Calculated properties

- tetragonal Hf₄PbGeAs₆ (space group #121): DFT (r2SCAN) V/N 19.8 Å^3/atom
- trigonal SrCa₂F₆ (strontium calcium fluoride) (space group #162), +0.8% isotropic strain within the (0001) plane: HISS calculated energy band gap 9.90 eV
- orthorhombic intermetallic NbMo₅PtAg (space group #25): PET-MAD-S 1.6 (machine-learned potential) (remark: without LO-TO splitting) highest optical phonon frequency at Γ 260 cm⁻¹
- tetragonal B₂NP (space group #122): SOGGA11 hole effective mass (harmonic mean over directions) 0.698 m_e, G_VRH 226.0 GPa, Young's modulus (Voigt–Reuss–Hill average) 522.2 GPa, elastic stiffness c11 501.2 GPa, elastic stiffness c12 123.9 GPa
- hexagonal MgLu₂N (magnesium lutetium nitride) (space group #194): DFT-PBEsol V/N 19.6 Å^3/atom
- monoclinic SnH₄ (tin hydride) (space group #15): optPBE-vdW lowest zone-center optical phonon frequency (negative if imaginary) 25.54 cm⁻¹
- orthorhombic intermetallic V₆Cu₃Ag (space group #38): DFT (r2SCAN) D_calc 7.649 g/cc, nearest-neighbor distance averaged over all atoms 2.544 Å, cell parameter a 4.294 Å, lattice parameter b 4.295 Å, unit cell dimension c 14.22 Å, mean nearest-neighbour (NN) distance of silver for a coordination number of 13 2.751 Å
- tetragonal La₂Rh₂AlSi (lanthanum rhodium aluminum silicide) (space group #99): AM05 DOS near E_F (about ±0.2 eV) 0.457 states/eV per atom
- tetragonal intermetallic CrNi₄ (space group #87): PET-OMat-S (machine-learned potential) K_0 207 GPa
- tetragonal ordered Mg₀.₂Zn₀.₈Se (space group #82): DFT-PBEsol hole effective mass (harmonic mean over directions) 0.268 m_e, G_VRH 24.78 GPa, Young's modulus (Voigt–Reuss–Hill average) 65.47 GPa, elastic stiffness c11 87.96 GPa, elastic stiffness c12 43.93 GPa
- rhombohedral ordered Mg₀.₄Zn₀.₆Se (space group #160): revM06 calculated energy band gap 4.26 eV
- monoclinic GaAl₃PAs₃ (space group #8), -1% isotropic strain within the (010) plane: hybrid DFT (HSE06) calculated energy band gap 2.03 eV